{"formula": "BiSe2", "sg": "C2/m", "xc": "r2SCAN+D4", "bulk modulus [GPa]": 29}
{"formula": "cubic Au₃Sm₃Sb₄ (110)", "sg": "No. 220", "xc": "DFT (r2SCAN)", "remark": "may be polar", "surface energy [J/m2]": 0.99}
{"formula": "triclinic CoZr₄₈Si₁₅", "sg": "No. 1", "xc": "DFT (r2SCAN)", "shear modulus [GPa]": 55, "Young's modulus [GPa]": 143}
{"formula": "NiGa7Al24N32", "sg": "Cm", "xc": "hybrid DFT (HSE06)", "calculated band gap [eV]": 2.79}
{"formula": "orthorhombic Al₄Se₃", "sg": "No. 58", "xc": "r2SCAN+rVV10", "net moment [μB/atom]": 0.00}
{"formula": "hexagonal Ba₃IrC₃N₃", "sg": "No. 176", "xc": "DFT (r2SCAN)", "volume [Å³/atom]": 21.6}
{"formula": "YFe", "sg": "Cmcm", "xc": "DFT (r2SCAN)", "volume [Å³/atom]": 22.1}
{"formula": "orthorhombic ZnHf₃O (010)", "sg": "No. 63", "xc": "r2SCAN+rVV10", "work function [eV]": 3.69}
{"formula": "hcp titanium", "xc": "r2SCAN+rVV10", "energy of formation [eV/atom]": 0.02}
{"formula": "monoclinic TlBa₃N", "sg": "No. 12", "xc": "DFT (r2SCAN)", "density [g/cm³]": 5.77, "energy above competing phases [meV/atom]": -29, "cohesive energy [eV/atom]": 3.19, "states at Fermi level [per eV per atom]": 0.42}
{"formula": "orthorhombic InNaK₂P₂ (010)", "sg": "No. 72", "xc": "DFT (r2SCAN)", "ionization energy [eV]": 2.23}
{"formula": "BaCo2Nb2O8", "sg": "I41/acd", "xc": "a search for hops corrected in HSE06 (with a learned potential, which alone relaxed some or all structures)", "remark": "here with no correction for the supercell's size", "migration barrier for interstitial Cu along the easiest path, by HSE06 [eV]": 0.956}
{"formula": "monoclinic Zr₂Lu₂O₇", "sg": "No. 12", "xc": "hybrid DFT (HSE06)", "calculated least direct gap [eV]": 5.94, "calculated band gap with spin-orbit coupling [eV]": 5.81}
{"formula": "orthorhombic Pd₅Ca₆ (100)", "sg": "No. 71", "xc": "DFT (r2SCAN)", "surface energy [J/m2]": 0.75}
{"formula": "BaPt", "sg": "P63/mmc", "case": "(10-10) surface", "xc": "DFT (r2SCAN)", "adsorption energy of H by r2SCAN [eV]": -0.49}
{"formula": "orthorhombic ZnCaBaS₃", "sg": "No. 62", "xc": "hybrid DFT (HSE06)", "calculated band gap [eV]": 3.22}
{"formula": "triclinic TlSbSeS", "sg": "No. 2", "xc": "r2SCAN+rVV10", "density [g/cm³]": 6.56, "energy above competing phases [meV/atom]": 7, "cohesive energy [eV/atom]": 3.13}
{"formula": "Ca2(C2O4)Cl2·2H2O", "sg": "C2/m", "xc": "DFT (r2SCAN)", "net moment [μB/atom]": 0.00}
{"formula": "tetragonal Au₄Pd₄Zr (301)", "sg": "No. 139", "xc": "RPBE", "remark": "on (301), S next to Zr, H to Pd and Zr", "barrier to splitting adsorbed H2S in RPBE [eV]": 0.07, "transition-state energy for splitting H2S in RPBE [eV]": -0.382}
{"formula": "PrTiN2", "sg": "R-3m", "case": "(10-14) surface", "xc": "the study of adsorption in HSE06+D4 (starting from r2SCAN's structures)", "adsorption energy of H by HSE06+D4 [eV]": -0.60, "adsorption energy of N by HSE06+D4 [eV]": 0.45, "adsorption energy of H less that of N by HSE06+D4 [eV]": -1.05}
{"formula": "Sr3Cu4Zn4", "sg": "Immm", "xc": "r2SCAN+rVV10", "density [g/cm³]": 5.88, "energy above competing phases [meV/atom]": 78, "cohesive energy [eV/atom]": 2.73, "states at Fermi level [per eV per atom]": 0.45}
{"formula": "Pr2Sn2O7", "sg": "Fd-3m", "case": "(211) surface", "xc": "r2SCAN+rVV10", "remark": "a learned potential puts a cut that couldn't be used 0.40 J/m² lower; 4f levels left out", "semilocal electron affinity [eV]": 2.82, "semilocal ionisation energy [eV]": 6.34}
{"formula": "orthorhombic Fe₁₀LuSi₂", "sg": "No. 71", "xc": "DFT (r2SCAN)", "largest atomic moment [μB]": 2.83, "magnetisation [T]": 1.69, "size of the spin polarisation at Fermi level [%]": 24, "lead of parallel spins over the best other order [meV per magnetic atom]": 161}
{"formula": "orthorhombic Bi₂RhSr", "sg": "No. 71", "xc": "r2SCAN+rVV10", "density [g/cm³]": 9.30, "energy above competing phases [meV/atom]": 34, "cohesive energy [eV/atom]": 3.77, "states at Fermi level [per eV per atom]": 0.49}